First-principles data

Task: estimate the r²SCAN result for orthorhombic Zn7S3Te4 [Imm2].
Answer: hole mass (harmonic mean over directions) 0.289 m_e

Q: What does r2SCAN+D3(BJ) give for cubic Ba4As2S [Fd-3m]?
A: The hole mass (harmonic mean over directions) is 1.599 m_e.

Q: What does r2SCAN+D3(BJ) give for a 2D slab of monoclinic LiH2N [C2/c] (2 layers)?
A: The hole mass (harmonic mean over directions) is 1.033 m_e.

Task: estimate the MS-PBEl result for monoclinic MnRhCl6 [C2] (remark: doubtful).
Answer: hole mass (harmonic mean over directions) 3.177 m_e

Task: estimate the GGA-PBEsol result for BaCaWO3F4 [Cc] (remark: doubtful).
Answer: hole mass (harmonic mean over directions) 5.636 m_e

Task: estimate the GGA-PBEsol result for Zn2TeSe [Pmc21].
Answer: hole mass (harmonic mean over directions) 0.232 m_e, shear modulus (Hill average) 25.40 GPa, Young's modulus (Hill average) 66.30 GPa, highest zone-centre vibration of the computed cell 215.1 cm⁻¹, Poisson's ratio (Hill average) 0.305 and longitudinal speed of sound in a polycrystal 4.029 km/s

Task: estimate the DFT-LDA result for trigonal BaBi2O6 [P-31m] (remark: doubtful).
Answer: hole mass (harmonic mean over directions) 4.194 m_e

Q: What does BEEF-vdW give for orthorhombic ordered ZrNBr0.25Cl0.25I0.5 [Fmm2] (remark: doubtful)?
A: The hole mass (harmonic mean over directions) is 0.470 m_e.

Task: estimate the rVV10 result for a 2D slab of rhombohedral In2S2Se [R-3m] (1 layer).
Answer: hole mass (harmonic mean over directions) 0.849 m_e

Task: estimate the GGA-PBEsol result for monoclinic ZrGe3O8 [P2] (remark: doubtful).
Answer: hole mass (harmonic mean over directions) 2.015 m_e

Task: estimate the r²SCAN result for tetragonal ordered Cs0.5Rb0.5PbBr3 [P4/mmm].
Answer: hole mass (harmonic mean over directions) 0.174 m_e and energy of mixing from CsPbBr3 and RbPbBr3 in the Pm-3m structure -0.037 meV/atom

Task: estimate the HSE result for tetragonal K4AgAuBr10 [P4mm].
Answer: hole mass (harmonic mean over directions) 0.357 m_e and energy of mixing from K2AgBr5 and K2AuBr5 in the I4mm structure -1.144 meV/atom